DFT results

crystal; space group; method; remark; energy relative to the composition-weighted average of SnSi₃O₈ and SnGe₃O₈ in their Pmmm forms [meV/atom]
Ge2 O8 Si1 Sn1; #47; LDA; doubtful: it includes the strain energy of another functional's geometry; 31.20